Simulation summary

compound  symmetry  method  r²SCAN adhesion energy per unit area on nickel (001) [J/m^2]  r²SCAN-calculated excess energy per unit area of the interface with Ni(001) [J/m^2]  adhesion-to-cohesion ratio for contact with nickel (001) at the r²SCAN level
Ti8GeSi7  P-1, triclinic  r²SCAN  3.92  0.51  0.76